Computed values

[HSE] zirconium copper telluride (Zr2CuTe4) (I41/amd), substitutional Li impurity at the Cu site, 1 of 4 replaced (remark: doubtful: this method may have relaxed the cell to another structure than the given one): density of states within about 0.4 eV of the Fermi level = 0.286 states/eV per atom